Calculated properties

## Ba$_{2}$Ru$_{3}$O$_{9}$ [I23]
r²SCAN results
volume: 15 Å³/atom

## silver metasilicate (Ag$_{2}$SiO$_{3}$) [P2$_{1}$2$_{1}$2$_{1}$], temperature: 300
Boltzmann equation in r²SCAN results
mean lattice thermal conductivity at 300 K by the Boltzmann equation in r2SCAN: 0.95 W/(m K)
lattice thermal conductivity in its worst direction at 300 K by the Boltzmann equation in r2SCAN: 0.70 W/(m K)
ratio of the best direction's lattice thermal conductivity to the worst's at 300 K by the Boltzmann equation in r2SCAN: 1.66
mean width of the phonons, as a share of their frequency, in r2SCAN at 300 K: 4.7 %
share of the lattice thermal conductivity that is tunnelling between modes in r2SCAN at 300 K: 57 %

## Li$_{4}$MgPtS$_{4}$ [C2/m]
HSEsol results
static dielectric constant: 10

## Mg3MnO4 [Cmmm]
r²SCAN+U results
volume: 10 Å³/atom

## LaNb7O19 [P321]
r²SCAN with the gap of HSE06, with independent particles results
highest principal refractive index at 633 nm: 2.41

## CsSrAsSe$_{4}$ [P2$_{1}$2$_{1}$2$_{1}$]
r²SCAN+rVV10 results
density: 4.43 g/cm³
energy above competing phases: -5 meV/atom
cohesive energy: 3.50 eV/atom

## ordered BeIn$_{0.5}$Ga$_{1.5}$SnAs$_{4}$ [P$\bar{4}$]
HSE06 with spin-orbit coupling, on the junction's k-mesh results
calculated band gap of the junction's crystal, with spin-orbit coupling: 1.07 eV

## CsAgCuTaTe4 [Pma2]
HSE06 results
lattice thermal conductivity along a at 300 K by the Boltzmann equation in HSE06: 0.13 W/(m K)
lattice thermal conductivity along b at 300 K by the Boltzmann equation in HSE06: 0.61 W/(m K)
lattice thermal conductivity along c at 300 K by the Boltzmann equation in HSE06: 0.57 W/(m K)
free path beyond which half of the heat is carried at 300 K by the Boltzmann equation in HSE06: 11.7 nm
mean lattice thermal conductivity with one isotope of each element at 300 K by the Boltzmann equation in HSE06: 0.44 W/(m K)
share of the heat-carrying phonons' scattering that is by four-phonon collisions at 300 K by the Boltzmann equation in HSE06: 21.0 %

## AgMg$_{2}$GaS$_{4}$ (102) surface [I$\bar{4}$2m]
r²SCAN results
ionization energy: 5.9 eV

## BeAlSnP3 [Imm2]
HSE06 with spin-orbit coupling where it matters, at 300 K results
density-of-states mass of the electrons in HSE06: 0.70 mₑ

## In$_{3}$TaSe$_{4}$ [I$\bar{4}$3m]
r²SCAN results
electronic permittivity by r2SCAN: 9.08

## Ca$_{2}$PtInGaAs$_{3}$ (10$\bar{1}$1) surface [P3m1]
r²SCAN+rVV10 results
surface energy: 1.0 J/m2